We ran r²SCAN+rVV10 on trimethylindium adsorbed on a full inhibitor layer of aniline (bound by aniline → C6H6N* + ½ H2; 4.5 per nm²), less one molecule per cell, on clean TiN (100) facet (lateral cell area: 1.78 nm²) and found that its shortest carbon–titanium distance, from the molecule to the surface is 2.65 Å, its In height of the precursor above the pristine layer's top heavy atom is -1.5 Å and its total Bader charge of the adsorbed molecule is -0.01 e.